MoF6 adsorbed on bare cubic TaN(100), distorted, coverage 0.65 per nm², intact by r2SCAN+rVV10 (remark: the thin slab distorts; the surface is metastable, as it has a lower form; at best metastable, as a reacted form is lower in r2SCAN+rVV10) -> shortest bond from adsorbate Mo to surface N 2.19 Å, shortest bond from adsorbate F to surface Ta 2.06 Å, largest change in Mo-F bond length on adsorption 0.307 Å
Mo(C₆H₆)₂ adsorbed on the clean β-Mo₂N(001) surface, intact molecule, surface coverage 0.69 nm^-2 by rev-vdW-DF2 (remark: partly dissociated, with a bond stretched by over 18%; the surface is metastable, as it has a lower form) -> shortest bond from adsorbate Mo to surface N 2.05 Å